DFT results

HfBeSi (space group P6₃/mmc, hexagonal) / DFT (PBEsol) / product λ⟨ω²⟩ of EPC constant and mean square phonon frequency 174 meV² / ω_log 25.0 meV